| crystal | space group | theory | E_f [eV per atom] |
|---|---|---|---|
| Ca2PtPd | No. 225 | PBEsol | -0.73 |